NaSc(HPO₄)₂ in Cc
functional: DFT (r2SCAN)
density: 2.66 g/cm^3

Dy₃S₄ in I4̄3d
functional: DFT (r2SCAN)
density: 7.19 g/cm^3

Cu3V4S8 in Cm
functional: DFT (r2SCAN)
density: 4.25 g/cm^3

Y₂FeCo₃ in P6₃/mmc
functional: DFT (r2SCAN)
density: 7.13 g/cm^3

Ba₈Sr₂Ga in C2/m
functional: DFT (r2SCAN)
density: 3.50 g/cm^3

Ba₂CaZn₃F₁₂ in R3̄m
functional: DFT (r2SCAN)
density: 4.78 g/cm^3

NpPd2Si2 in I4/mmm
functional: DFT (r2SCAN)
density: 9.65 g/cm^3

BaRhF₅ in C2/c
functional: DFT (r2SCAN)
density: 4.39 g/cm^3

Ba2Pt4AgGe3 in P-4m2
functional: DFT (r2SCAN)
density: 10.8 g/cm^3

Sc₃Zr₂Si₃ in P6₃/mcm
functional: DFT (r2SCAN)
density: 4.24 g/cm^3

Mn₂F₅ in C2/c
functional: r²SCAN+U
density: 4.37 g/cm^3
measured: Mn2F5 (phase not stated): density 3.86 g/cm³ (powder, directly measured, not X-ray)

Sr₂CaPd₄In₃ in P4̄m2
functional: DFT (r2SCAN)
density: 6.69 g/cm^3

Nb3In in Pm-3n
functional: DFT (r2SCAN)
remark: elastically unstable
density: 8.75 g/cm^3

CaNb₂F₁₁ in Ibam
functional: DFT (r2SCAN)
density: 3.63 g/cm^3

Ce₂PdIn₈ in P4/mmm
functional: DFT (r2SCAN)
density: 7.95 g/cm^3

NiRu₃P₂ in Pmc2₁
functional: DFT (r2SCAN)
remark: elastically unstable
density: 9.31 g/cm^3